Relaxed structures from a DFT study of Si on P's site at the P core of the 90° Shockley partial in GaP (F-43m)

They can include metastable forms and reference structures, such as a clean host or a free molecule. Learned potentials proposed many of the starting structures, and made any amorphous part.

The defect in the dipole's cell (Ga288P287Si, charge -1), relaxed in r2SCAN:
576
Lattice="18.8726 -18.9398 0.0166 21.1277 18.9398 -0.0294 0 0 15.4207" pbc="T T T"
Ga 21.842 -15.379 0.012
P 15.069 -13.015 0.009
P 21.747 -13.016 0.008
Ga 17.301 -12.224 0.011
P 10.559 -9.853 0.02
P 17.276 -9.856 0.008
Ga 19.507 -9.071 0.007
P 19.546 -6.706 0.007
P 26.157 -6.725 0.003
Ga 28.373 -5.963 0.023
Ga 8.265 -5.872 0.016
Ga 15.102 -5.898 0.001
Ga 21.775 -5.915 0.004
P 28.449 -3.611 0.019
P 8.176 -3.512 0.013
P 21.9 -3.55 0.002
Ga 3.654 -2.752 0.013
Ga 17.499 -2.755 0.001
Ga 24.132 -2.755 -0.005
P 17.837 -0.406 0.001
Ga 1.049 0.398 0.014
Ga 7.592 0.393 0.048
P 34.067 2.704 0.001
P 20.34 2.759 -0.003
P 13.815 2.886 -0.007
Ga 16.006 3.606 0.001
Ga 22.581 3.561 -0.005
Ga 36.289 3.556 -0.014
P 16.076 5.948 0.007
P 22.687 5.922 -0.001
P 29.43 5.875 0.031
Ga 18.28 6.721 -0.001
Ga 24.928 6.704 0.003
Ga 31.678 6.691 0
P 11.669 9.049 -0.009
P 18.297 9.074 0.003
P 24.958 9.072 -0.001
Ga 13.878 9.814 0.028
Ga 20.506 9.868 -0.005
Ga 27.193 9.87 0.01
P 20.464 12.228 -0.009
P 27.165 12.239 -0.006
Ga 16.043 12.952 -0.007
Ga 22.678 13.021 -0.012
P 22.566 15.381 -0.022
Ga 18.117 16.152 -0.024
P 3.297 -0.399 0.067
Ga 29.428 3.482 0.079
P 13.849 12.157 0.069
Ga 30.661 -2.85 0.203
Ga 13.39 0.587 0.233
Si 31.265 -0.593 0.763
Ga 11.165 0.585 1.293
P 33.384 -0.594 1.677
P 11.773 -3.425 1.788
P 10.554 2.83 1.825
P 16.317 -16.173 1.932
Ga 18.534 -15.373 1.937
P 18.426 -13.013 1.935
P 25.041 -12.982 1.914
Ga 13.909 -12.254 1.938
Ga 20.644 -12.226 1.934
P 13.909 -9.865 1.933
P 20.612 -9.864 1.932
P 27.219 -9.862 1.916
Ga 16.154 -9.068 1.937
Ga 22.827 -9.07 1.931
Ga 29.44 -9.138 1.93
P 29.434 -6.807 1.937
P 16.196 -6.695 1.941
P 22.857 -6.712 1.93
P 9.451 -6.626 1.938
Ga 18.444 -5.914 1.935
Ga 25.075 -5.937 1.926
Ga 11.711 -5.811 1.874
P 25.171 -3.576 1.923
P 4.824 -3.526 1.948
P 18.573 -3.549 1.939
Ga 33.753 -2.91 1.941
Ga 27.386 -2.814 1.929
Ga 14.126 -2.695 1.904
Ga 20.822 -2.749 1.926
P 27.69 -0.454 1.891
P 21.147 -0.395 1.907
Ga 23.413 0.403 1.857
Ga 37.75 0.405 1.892
P 4.07 2.764 1.921
P 17.045 2.759 1.928
P 23.702 2.758 1.911
Ga 32.817 3.423 1.932
Ga 25.986 3.52 1.918
Ga 6.24 3.611 1.889
Ga 19.259 3.555 1.928
Ga 12.717 3.67 1.899
P 32.792 5.836 1.918
P 19.363 5.917 1.927
P 26.058 5.898 1.925
P 12.765 5.996 1.926
Ga 8.368 6.74 1.874
Ga 14.981 6.716 1.934
Ga 21.583 6.716 1.927
P 21.615 9.079 1.925
P 28.335 9.073 1.938
Ga 17.187 9.846 1.932
Ga 23.841 9.874 1.925
P 17.147 12.198 1.93
P 23.811 12.241 1.919
Ga 19.343 13.004 1.92
Ga 26.04 13.049 1.923
P 19.231 15.361 1.905
Ga 21.422 16.169 1.903
P 21.106 18.53 1.904
Ga 9.441 -9.022 1.951
Ga 31.631 -6.049 2.046
Ga 7.057 -2.681 1.979
P 14.639 -0.381 1.978
Ga 4.447 0.408 1.978
Ga 16.837 0.396 1.953
Ga 28.314 6.681 1.964
P 14.986 9.057 1.951
P 6.734 -0.326 2.099
P 30.473 2.668 2.067
P 31.587 -3.724 2.159
Ga 29.871 0.339 2.393
P 11.318 -0.348 3.522
Ga 34.317 0.372 3.694
Ga 26.118 -9.111 3.848
P 12.814 -6.63 3.834
P 28.328 -3.763 3.85
Ga 24.119 -2.769 3.846
Ga 10.757 -2.64 3.769
P 24.379 -0.41 3.829
P 36.614 -0.414 3.775
Ga 1.071 0.403 3.84
Ga 26.585 0.384 3.759
P 34.049 2.729 3.833
P 13.745 2.764 3.814
P 7.282 2.889 3.838
Ga 15.953 3.543 3.85
Ga 36.291 3.549 3.823
Ga 22.594 3.556 3.843
Ga 9.479 3.657 3.769
P 22.699 5.924 3.848
P 9.467 5.995 3.795
Ga 24.94 6.714 3.849
P 24.978 9.091 3.848
P 20.457 12.216 3.846
P 27.219 12.296 3.846
Ga 22.669 13.012 3.843
P 22.552 15.371 3.833
Ga 18.123 16.169 3.829
P 19.647 -16.175 3.863
Ga 21.852 -15.378 3.867
P 15.067 -13.024 3.861
P 21.745 -13.021 3.861
Ga 17.3 -12.23 3.861
Ga 23.949 -12.229 3.855
P 10.56 -9.862 3.873
P 17.277 -9.864 3.86
P 23.909 -9.876 3.857
Ga 19.508 -9.077 3.859
Ga 12.793 -9.023 3.853
P 26.119 -6.771 3.855
P 19.547 -6.714 3.858
Ga 28.339 -6.082 3.86
Ga 15.082 -5.872 3.866
Ga 21.773 -5.918 3.856
Ga 8.338 -5.767 3.872
P 21.893 -3.557 3.852
P 34.844 -3.629 3.88
P 15.181 -3.502 3.874
P 8.358 -3.354 3.874
Ga 3.632 -2.762 3.864
Ga 17.473 -2.739 3.865
P 3.299 -0.403 3.862
P 17.831 -0.392 3.914
Ga 13.529 0.387 3.887
Ga 20.086 0.402 3.865
P 27.074 2.717 3.875
P 20.352 2.76 3.851
P 16.047 5.904 3.86
P 29.423 5.872 3.922
Ga 11.673 6.744 3.851
Ga 18.259 6.693 3.854
Ga 31.679 6.679 3.853
P 11.666 9.077 3.858
P 18.286 9.051 3.855
Ga 13.888 9.8 3.888
Ga 20.495 9.855 3.852
Ga 27.218 9.907 3.857
P 13.872 12.132 3.928
Ga 16.05 12.959 3.868
Ga 29.402 3.481 3.979
Ga 30.449 -2.913 4.084
Ga 7.729 0.582 4.098
P 29.853 -0.609 4.659
Ga 9.948 0.578 5.163
P 27.781 -0.605 5.531
P 33.424 -0.463 5.681
Ga 37.739 0.399 5.702
P 10.522 2.823 5.68
Ga 12.725 3.575 5.749
Ga 8.373 6.734 5.738
P 21.126 18.541 5.738
P 16.301 -16.178 5.784
Ga 18.525 -15.381 5.789
P 18.419 -13.019 5.791
P 25.04 -12.98 5.796
Ga 13.945 -12.215 5.788
Ga 20.639 -12.232 5.79
P 20.606 -9.87 5.789
P 27.222 -9.861 5.776
P 13.925 -9.84 5.778
Ga 16.167 -9.06 5.786
Ga 22.82 -9.078 5.782
Ga 29.437 -9.116 5.802
Ga 9.441 -9.027 5.8
P 29.432 -6.78 5.81
P 16.207 -6.695 5.781
P 22.845 -6.723 5.785
P 9.45 -6.631 5.798
Ga 25.063 -5.963 5.784
Ga 18.452 -5.914 5.785
Ga 11.708 -5.815 5.78
P 4.801 -3.551 5.784
P 18.581 -3.554 5.782
P 25.132 -3.611 5.784
P 11.761 -3.424 5.778
Ga 27.342 -2.915 5.763
Ga 20.828 -2.754 5.782
Ga 33.731 -2.83 5.785
Ga 7.019 -2.695 5.783
Ga 14.084 -2.676 5.823
P 21.15 -0.401 5.79
Ga 4.293 0.399 5.82
Ga 16.684 0.402 5.834
Ga 23.377 0.416 5.773
P 4.065 2.768 5.783
P 17.025 2.755 5.783
P 23.682 2.768 5.781
Ga 19.253 3.544 5.776
Ga 32.923 3.537 5.797
Ga 6.244 3.612 5.787
Ga 25.948 3.552 5.774
P 12.754 5.93 5.764
P 19.359 5.909 5.78
P 26.045 5.92 5.786
P 32.841 5.909 5.779
Ga 14.964 6.69 5.791
Ga 21.581 6.706 5.775
Ga 28.297 6.708 5.821
P 14.982 9.037 5.811
P 21.613 9.07 5.777
P 28.329 9.09 5.794
Ga 17.187 9.826 5.785
Ga 23.838 9.862 5.776
P 17.157 12.176 5.784
P 23.804 12.226 5.769
Ga 19.347 13.005 5.774
Ga 26.029 13.031 5.768
P 19.236 15.368 5.759
Ga 21.429 16.176 5.761
Ga 31.638 -6.04 5.862
P 31.602 -3.698 5.941
P 6.481 -0.381 5.856
P 14.389 -0.325 5.943
P 30.686 2.703 5.92
Ga 31.28 0.4 6.226
P 9.796 -0.371 7.371
Ga 10.403 -2.664 7.616
P 24.539 -0.406 7.637
Ga 26.845 0.386 7.587
Ga 34.532 0.367 7.566
Ga 9.495 3.628 7.624
P 19.64 -16.175 7.72
Ga 21.845 -15.377 7.722
P 15.071 -13.013 7.72
P 21.749 -13.014 7.718
Ga 17.303 -12.222 7.721
Ga 23.946 -12.189 7.711
P 10.559 -9.856 7.73
P 17.276 -9.855 7.718
P 23.922 -9.839 7.712
Ga 19.507 -9.071 7.717
Ga 26.14 -9.071 7.703
Ga 12.802 -9.049 7.709
P 12.841 -6.67 7.688
P 19.545 -6.706 7.717
P 26.161 -6.717 7.713
Ga 28.38 -5.961 7.732
Ga 8.265 -5.872 7.726
Ga 15.101 -5.899 7.711
Ga 21.774 -5.915 7.715
P 28.441 -3.594 7.728
P 34.832 -3.647 7.701
P 8.176 -3.512 7.723
P 15.228 -3.539 7.707
P 21.897 -3.55 7.713
Ga 3.656 -2.752 7.724
Ga 17.498 -2.756 7.712
Ga 24.128 -2.755 7.706
P 17.834 -0.407 7.714
P 36.741 -0.422 7.658
Ga 1.056 0.4 7.726
Ga 20.064 0.404 7.699
P 27.111 2.735 7.677
P 34.079 2.712 7.711
P 7.334 2.777 7.694
P 20.337 2.759 7.708
P 13.815 2.885 7.703
Ga 16.007 3.604 7.711
Ga 22.578 3.562 7.706
Ga 36.304 3.562 7.697
P 16.077 5.945 7.717
P 22.685 5.923 7.709
P 29.431 5.868 7.741
P 9.463 5.969 7.66
Ga 11.675 6.712 7.689
Ga 18.281 6.719 7.71
Ga 24.925 6.706 7.714
Ga 31.678 6.688 7.709
P 11.669 9.05 7.7
P 18.299 9.071 7.715
P 24.957 9.073 7.71
Ga 13.878 9.813 7.736
Ga 20.507 9.866 7.706
Ga 27.191 9.874 7.72
P 20.467 12.226 7.702
P 27.164 12.241 7.704
Ga 16.049 12.945 7.704
Ga 22.68 13.021 7.699
P 22.569 15.381 7.689
Ga 18.123 16.149 7.688
P 3.302 -0.398 7.779
Ga 7.593 0.393 7.758
Ga 29.42 3.474 7.792
P 13.851 12.159 7.777
Ga 30.665 -2.891 7.931
Ga 13.39 0.587 7.943
P 31.265 -0.597 8.462
Ga 11.165 0.584 9.003
P 33.333 -0.6 9.353
P 11.773 -3.425 9.499
P 10.554 2.83 9.535
P 16.322 -16.17 9.644
Ga 18.539 -15.371 9.648
P 18.427 -13.011 9.646
P 25.042 -12.981 9.624
Ga 13.912 -12.253 9.649
Ga 20.646 -12.224 9.644
P 13.909 -9.865 9.643
P 20.614 -9.863 9.642
P 27.22 -9.86 9.627
Ga 16.154 -9.068 9.648
Ga 22.828 -9.069 9.642
Ga 29.441 -9.139 9.64
P 29.433 -6.805 9.647
P 22.859 -6.711 9.641
P 9.451 -6.626 9.649
Ga 18.444 -5.914 9.646
Ga 25.077 -5.937 9.639
Ga 11.711 -5.811 9.584
P 25.17 -3.575 9.634
Ga 33.752 -2.923 9.644
Ga 14.125 -2.696 9.615
Ga 20.821 -2.749 9.638
P 27.705 -0.461 9.578
P 21.145 -0.395 9.621
Ga 23.41 0.406 9.573
Ga 37.754 0.409 9.601
P 4.072 2.765 9.631
P 17.045 2.758 9.639
P 23.7 2.76 9.622
Ga 32.836 3.429 9.641
Ga 25.982 3.523 9.63
Ga 6.242 3.612 9.6
Ga 19.258 3.555 9.64
Ga 12.717 3.669 9.609
P 32.792 5.838 9.629
P 19.363 5.916 9.639
P 26.056 5.899 9.634
P 12.765 5.996 9.635
Ga 8.369 6.741 9.584
Ga 14.981 6.713 9.643
Ga 21.582 6.716 9.638
P 21.615 9.079 9.636
P 28.334 9.075 9.645
Ga 17.189 9.844 9.642
Ga 23.841 9.874 9.636
P 17.149 12.197 9.642
P 23.812 12.24 9.63
Ga 19.346 13.001 9.63
Ga 26.04 13.05 9.634
P 19.233 15.36 9.617
Ga 21.425 16.169 9.614
P 21.109 18.53 9.613
Ga 9.441 -9.022 9.661
P 16.196 -6.695 9.651
Ga 31.63 -6.054 9.75
P 4.825 -3.526 9.659
P 18.573 -3.549 9.651
Ga 27.386 -2.821 9.65
Ga 7.058 -2.681 9.69
P 14.638 -0.382 9.689
Ga 4.452 0.409 9.689
Ga 16.835 0.395 9.665
Ga 28.311 6.685 9.67
P 14.987 9.054 9.657
P 6.737 -0.326 9.809
P 30.488 2.656 9.771
P 31.587 -3.716 9.882
Ga 29.86 0.359 10.097
P 11.317 -0.347 11.232
Ga 34.303 0.377 11.44
P 12.814 -6.629 11.544
Ga 10.757 -2.64 11.479
P 24.398 -0.408 11.534
P 36.604 -0.415 11.467
Ga 1.074 0.404 11.548
Ga 26.61 0.382 11.465
P 34.049 2.732 11.546
P 13.745 2.765 11.525
P 7.282 2.889 11.548
Ga 36.294 3.549 11.534
Ga 9.479 3.656 11.48
P 9.467 5.995 11.506
P 22.552 15.371 11.543
Ga 18.12 16.168 11.536
P 19.648 -16.175 11.574
Ga 21.853 -15.377 11.578
P 15.067 -13.024 11.572
P 21.745 -13.02 11.572
Ga 17.301 -12.23 11.572
Ga 23.949 -12.228 11.566
P 10.56 -9.861 11.582
P 17.278 -9.864 11.57
P 23.91 -9.875 11.567
Ga 19.508 -9.076 11.569
Ga 26.119 -9.11 11.559
Ga 12.794 -9.022 11.564
P 26.121 -6.77 11.566
P 19.549 -6.713 11.569
Ga 28.342 -6.084 11.576
Ga 15.082 -5.871 11.577
Ga 21.774 -5.916 11.566
Ga 8.338 -5.767 11.583
P 28.336 -3.763 11.564
P 21.896 -3.555 11.563
P 34.837 -3.621 11.591
P 15.181 -3.502 11.585
P 8.358 -3.354 11.585
Ga 3.633 -2.762 11.575
Ga 24.124 -2.766 11.56
Ga 17.473 -2.739 11.576
P 3.302 -0.404 11.571
P 17.831 -0.391 11.626
Ga 13.528 0.387 11.598
Ga 20.086 0.403 11.578
P 27.079 2.718 11.58
P 20.352 2.76 11.562
Ga 15.953 3.544 11.561
Ga 22.594 3.557 11.555
P 16.047 5.904 11.57
P 22.699 5.924 11.56
P 29.423 5.875 11.619
Ga 11.673 6.743 11.56
Ga 18.258 6.694 11.565
Ga 24.94 6.715 11.561
Ga 31.679 6.681 11.565
P 11.666 9.077 11.567
P 18.285 9.051 11.567
P 24.978 9.091 11.559
Ga 13.888 9.798 11.592
Ga 20.495 9.855 11.563
Ga 27.218 9.907 11.567
P 13.872 12.129 11.63
P 20.457 12.215 11.558
P 27.22 12.296 11.557
Ga 16.047 12.963 11.575
Ga 22.669 13.011 11.554
Ga 29.406 3.488 11.687
Ga 30.455 -2.914 11.821
Ga 7.729 0.582 11.809
P 29.899 -0.597 12.357
Ga 9.948 0.578 12.874
P 27.817 -0.607 13.226
P 33.401 -0.462 13.396
Ga 37.736 0.399 13.406
P 10.522 2.824 13.391
Ga 8.372 6.732 13.449
P 21.124 18.54 13.439
P 16.298 -16.178 13.494
Ga 18.523 -15.382 13.5
P 18.418 -13.019 13.502
P 25.039 -12.982 13.506
Ga 13.945 -12.213 13.5
Ga 20.638 -12.232 13.501
P 20.606 -9.87 13.499
P 27.22 -9.864 13.487
P 13.926 -9.838 13.488
Ga 16.168 -9.059 13.496
Ga 22.82 -9.078 13.493
Ga 29.435 -9.12 13.513
Ga 9.441 -9.026 13.51
P 29.43 -6.787 13.523
P 16.208 -6.694 13.491
P 22.847 -6.722 13.495
P 9.45 -6.631 13.508
Ga 25.065 -5.961 13.496
Ga 18.453 -5.913 13.495
Ga 11.708 -5.814 13.491
P 4.8 -3.552 13.495
P 18.584 -3.553 13.492
P 25.14 -3.608 13.494
P 11.761 -3.424 13.489
Ga 27.356 -2.917 13.484
Ga 20.83 -2.753 13.492
Ga 33.715 -2.822 13.499
Ga 7.019 -2.695 13.494
Ga 14.084 -2.676 13.534
P 21.158 -0.401 13.498
Ga 4.292 0.399 13.531
Ga 16.683 0.403 13.545
Ga 23.39 0.415 13.481
P 4.064 2.767 13.494
P 17.025 2.756 13.494
P 23.686 2.768 13.49
Ga 19.252 3.545 13.487
Ga 25.953 3.549 13.486
Ga 32.912 3.541 13.511
Ga 6.243 3.611 13.498
Ga 12.725 3.576 13.46
P 12.753 5.931 13.474
P 19.359 5.91 13.491
P 26.047 5.918 13.495
P 32.843 5.913 13.49
Ga 14.963 6.693 13.5
Ga 21.582 6.706 13.487
Ga 28.3 6.706 13.528
P 14.979 9.04 13.52
P 21.612 9.07 13.488
P 28.33 9.089 13.502
Ga 17.185 9.83 13.494
Ga 23.838 9.862 13.487
P 17.153 12.181 13.493
P 23.803 12.226 13.48
Ga 19.343 13.007 13.483
Ga 26.029 13.03 13.479
P 19.232 15.369 13.468
Ga 21.426 16.176 13.468
Ga 31.638 -6.052 13.567
P 6.48 -0.381 13.566
P 30.673 2.731 13.606
P 31.601 -3.728 13.657
P 14.388 -0.324 13.654
Ga 31.251 0.436 13.999
P 9.795 -0.371 15.082
Ga 10.402 -2.664 15.327
P 24.552 -0.408 15.344
Ga 26.867 0.384 15.303
Ga 34.535 0.352 15.284
Ga 9.495 3.627 15.335
P 19.638 -16.177 15.43
Ga 23.943 -12.192 15.422
P 23.919 -9.843 15.422
Ga 26.136 -9.075 15.414
Ga 12.802 -9.047 15.42
P 12.842 -6.669 15.398
P 34.826 -3.643 15.412
P 15.229 -3.538 15.417
P 36.751 -0.421 15.358
Ga 20.068 0.403 15.406
P 27.118 2.735 15.386
P 7.333 2.776 15.404
P 9.463 5.968 15.371
Ga 11.674 6.712 15.4
